* CaPd5AlGa (Fmm2): r2SCAN lattice parameter along the a axis 5.846 Å, b-axis lattice constant 5.850 Å, length of lattice vector c 14.80 Å, ρ 8.774 g/cm3, average nearest-neighbor distance ⟨d_NN⟩ 2.651 Å
* tetragonal ScCo2Sn (P4/mmm, no. 123), ordering with P4/mmm symmetry, 33% of pairs unlike: PBEsol+DMFT largest long-lived d-shell local moment in the paramagnetic state 0.290 μ_B, largest equal-time local magnetic moment of any d shell 1.399 μ_B, mass enhancement m*/m 1.543
* tetragonal TiRu2Al (P4/mmm, no. 123): PET-OMat-S (machine-learned potential) ΔE_f -0.7 eV per atom
* hexagonal Sn2GePb (P-6m2, no. 187): PET-OMAD-S (machine-learned potential) ΔE_f 0.1 eV per atom
* tetragonal Ta2NbGe2 (P4/mbm, no. 127): HSE06 calculated band gap 0.0 eV
* tetragonal Ca2MgAg4Al3 (P-4m2, no. 115): PBEsol lowest ω_opt(Γ) (< 0 if imaginary) 50.12 cm⁻¹
* MgHg4S4Se (Imm2): PBEsol (remark: without LO-TO splitting) highest optical phonon frequency at Γ 344 cm⁻¹
* trigonal BaFeSbO6 (P312, no. 149), using the BaRuSbO6 cell parameters: HSE06 net magnetic moment μ 0.3 μB/atom
* monoclinic Sr2SOCl2 (C2, no. 5): rev-vdW-DF2 (remark: without LO-TO splitting) highest optical phonon frequency at Γ 691 cm⁻¹
* monoclinic ScAlTa2O8 (P2, no. 3): MACE-MPA-0 (machine-learned potential) (remark: without LO-TO splitting) highest optical phonon frequency at Γ 806 cm⁻¹
* triclinic C11H15AgCl2N2O2 (P1, no. 1): rVV10 (remark: doubtful: the cell isn't fully relaxed) electron effective mass m* 5.34 m_0
* tetragonal LaAsO4 (I41/amd, no. 141): HSE06+BSE (remark: doubtful) E_b^exc of the direct-exciton ground state 0.888 eV, RI at 589 nm (incl. excitons) 1.899
* monoclinic NbW2Mo4 (C2/m, no. 12), pressure: 16 GPa: r2SCAN cell volume per atom 15 Å^3/atom
* montroydite (HgO), -2.4% (010) biaxial strain, out-of-plane dimension fixed: HSE06+D3 average nearest-neighbor distance ⟨d_NN⟩ 2.030 Å, shortest Hg nearest-neighbour distance 2.030 Å, d_max from Hg to its first coordination shell 2.033 Å
* hexagonal CaRh3Ga2 (P6/mmm, no. 191): r2SCAN+SOC density of states within about 0.2 eV of the Fermi energy 0.492 states/eV per atom
* trigonal W3ZrS7Te (P3m1, no. 156), -0.8% (0001) biaxial strain: r2SCAN+D3(BJ) lattice parameter along the a axis 3.276 Å, length of lattice vector c 25.20 Å, ρ 7.054 g/cm3, average nearest-neighbor distance ⟨d_NN⟩ 2.468 Å, shortest S nearest-neighbour distance 2.409 Å, d_max from S to its first coordination shell 2.508 Å